When hexagonal gallium(II) telluride [P6₃/mmc, no. 194] (carriers: electrons) is calculated with a model fitted to full electron-phonon transport (PBEsol, on bands fitted to HSE06's, with spin-orbit coupling), the best power factor with electrons, as a mean over directions, by a model fitted to full matrix elements is 16 μW/(cm K²).

When WMoS4 [Pmma] (carriers: electrons) is calculated with a model fitted to full electron-phonon transport (PBEsol, on bands fitted to HSE06's, with spin-orbit coupling), the best power factor with electrons, as a mean over directions, by a model fitted to full matrix elements is 6.3 μW/(cm K²).